{"formula": "Hf3Fe2Si3", "sg": "#63", "xc": "r2SCAN", "calculated band gap [eV]": 0.00}
{"formula": "Rb2B2Se7", "sg": "#15", "xc": "HSE06", "calculated least direct gap [eV]": 2.89}
{"formula": "Lu3C2Bi", "sg": "#194", "xc": "r2SCAN", "density [g/cm³]": 10.86, "energy above competing phases [meV/atom]": 21, "cohesive energy [eV/atom]": 5.70, "states at Fermi level [per eV per atom]": 0.63}
{"formula": "LiOH", "sg": "P4/nmm", "experiment": "formation enthalpy = -487.2 kJ/mol (tetragonal, 298 K)", "xc": "r2SCAN+rVV10", "energy of formation [eV/atom]": -1.66}
{"formula": "TlUO3", "sg": "#221", "xc": "r2SCAN", "net moment [μB/atom]": 0.00}
{"formula": "Sc2Ni2Si3", "sg": "#63", "case": "(041)-oriented surface, spin polarization neglected", "xc": "r2SCAN", "work function [eV]": 3.46}
{"formula": "Sc2Ni2Sn", "sg": "P4/mbm", "xc": "r2SCAN", "density [g/cm³]": 6.44, "energy above competing phases [meV/atom]": 12, "cohesive energy [eV/atom]": 4.72, "states at Fermi level [per eV per atom]": 0.70}
{"formula": "LiErS2", "sg": "#166", "xc": "DD-RSH-CAM", "remark": "4f levels left out", "calculated excess of the least direct gap over the band gap by DD-RSH-CAM [eV]": 1.22}
{"formula": "delta-AuSn", "sg": "P63/mmc", "case": "(11-22) surface", "xc": "r2SCAN", "work function [eV]": 4.43}
{"formula": "Ba2Mg(CO3)3", "sg": "P31c", "case": "(0001) surface", "xc": "r2SCAN", "surface energy [J/m2]": 0.62}
{"formula": "Zn2OSe", "sg": "#122", "xc": "r2SCAN", "volume [Å³/atom]": 16.4}
{"formula": "HfVO4", "sg": "P2/c", "xc": "r2SCAN+U", "calculated least direct gap [eV]": 1.35}